Simulation summary

We ran MACE-MPA-0 (machine-learned potential) on L12 Pt3In (Pm-3m) and found that its bulk modulus is 189 GPa.

We ran MACE-MPA-0 (machine-learned potential) on Ba3ZrRu2O9 (P4/mmm) and found that its bulk modulus is 156 GPa.